r2SCAN+rVV10 predicts that HfCl4 adsorbed on a full inhibitor layer of butyltrihydroxysilane (bound by Si(nBu)(OH)3 + H* → SiC4H11O2* + H2O; 2.8 per nm²) on amorphous SiO<sub>2</sub> with 4.1 OH/nm² (1.45 nm² cell) (remark: one patch of a glass that a learned potential made; the slab has a lower form) has a nearest-neighbour distance from the molecule's Hf to inhibitor O of 2.27 Å, a z(Hf, precursor) − z(top heavy atom, undisturbed layer) of -0.8 Å and a net molecular charge in the adsorbed state (Bader partitioning) of -0.09 e.
r2SCAN+rVV10 predicts that tetrakis(tert-butoxo)hafnium adsorbed on a full inhibitor layer of acetic acid (bound by AcOH + NH2* → C2H3O2* + NH3; 4.3 per nm²), less one molecule per cell, on non-crystalline Si<sub>3</sub>N<sub>4</sub> with 4.3 surface NH<sub>2</sub> and 4.3 surface NH per square nanometer (1.16 nm² cell) (remark: crowded by its periodic images; one patch of a glass that a learned potential made; the slab has a lower form) has a nearest-neighbour distance from the molecule's Hf to inhibitor O of 2.31 Å, a z(Hf, precursor) − z(top heavy atom, undisturbed layer) of 2.0 Å and a net molecular charge in the adsorbed state (Bader partitioning) of 0.00 e.